crystal, symmetry, case, method, remark, result
MnFeGe, "Pmmn, no. 59", "(010) slab, 5.7 Å slab", HSE06, -, work function Φ 4.39 eV
CaIrB, "C2/m, no. 12", "(110) slab, 10.9 Å slab", r²SCAN, -, calculated electronic band gap 0.00 eV
AuCu₂InSn₄, "P3̄m1, no. 164", "(112̄0) slab, 10.8 Å slab", r²SCAN, -, work function Φ 4.40 eV
Ba₄O₃, "R3̄m, no. 166", "strontium-for-barium substitution (SrBa) (3-fold site), 1 of 16 replaced", r²SCAN, -, density of states N(E) averaged over approximately EF ± 0.4 eV 0.376 states/eV per atom
PdNiAuIn2, P3m1, -, r²SCAN, -, cell length a 4.371 Å; unit-cell edge length c 5.434 Å; density ρ 10.93 g/cm^3; mean NN distance 2.643 Å; smallest interatomic separation 2.542 Å
Ti₂Si, "P6₃/mmc, no. 194", "(101̄0) slab, 15.2 Å slab", r²SCAN, -, mean NN distance 2.572 Å; z_max − z_min of the slab's atomic positions 14.08 Å; smallest interatomic separation 2.519 Å
Mg6La2Ge3, P-62m, -, PET-OMAD-S (machine-learned potential), -, polycrystalline shear modulus in the Voigt-Reuss-Hill approximation 28.06 GPa; E_Hill 71.23 GPa; C11 84.15 GPa; C12 32.44 GPa; C13 35.57 GPa; C33 88.21 GPa
Ta₂W₃Mo₂, "C2/m, no. 12", "neutral interstitial nitrogen atom (Nᵢ), periodic cell with 28 atoms", r²SCAN, -, maximum change in position of a host atom 0.346 Å
Ca₂W₂N₅, "C2/m, no. 12", "(001) slab, 5.7 Å slab", HSE06, doubtful: it includes the strain energy of another functional's geometry, E_surf 0.86 J m-2
SrZnAsF, P4/nmm, "(100) surface, 8.1 Å film", HSE06, -, ionisation energy 3.95 eV
rock-salt yttrium(III) phosphide, -, "neutral yttrium self-interstitial (Yᵢ), periodic cell with 32 atoms", MS1, -, density of states N(E) averaged over approximately EF ± 0.4 eV 0.213 states/eV per atom
Ca2Y4AlGaO2, I4/mmm, -, GGA-PBEsol, -, density of states N(E) averaged over approximately EF ± 0.4 eV 0.413 states/eV per atom; polycrystalline shear modulus in the Voigt-Reuss-Hill approximation 58.01 GPa; E_Hill 140.3 GPa; max. Γ phonon freq. (computed cell) 422.0 cm-1; CaY₂AlO–CaY₂GaO mixing energy (P4/mmm endmembers as reference) 0.298 meV per atom; Poisson's ratio νH in the Hill approximation 0.209